crystal; space group; method; remark; energy by which FM order is favored over the best competing order [meV per magnetic atom]
GdMnNiB6; Imm2, orthorhombic; DFT-r2SCAN; -; -29
MnBr3; R3, rhombohedral; r2SCAN+rVV10; -; 11
CrSI; P42/mmc; r2SCAN+rVV10; -; 6
KVOBr2; P4/mmm; r2SCAN+rVV10; the magnetic order is undecided; 0.3